Calculated properties

Formula	Space group	System	Functional	Near-Fermi-level density of states (DOS, window half-width ≈ 0.2 eV) [states/eV per atom]	Elastic strain energy [meV/atom]	Mean biaxial stress (tension positive) [GPa]
Zr2Ti2CoPt	C2/m	+2% biaxial strain in the (100) plane	PBEsol	0.934	8.324	4.103